First-principles data

Calculations on Zr2P3Se in P4mm with r2SCAN+rVV10 yield a maximum directional plasma frequency ωp,max of 5.76 eV and a difference between the maximum and minimum plasma frequencies of 4.39 eV.

With rev-vdW-DF2, we obtain for BiHf4Te3 in P-6m2 a theoretical density of 11.39 g/cc and an electronic density of states at the Fermi level N(EF) of 0.436 per eV per atom.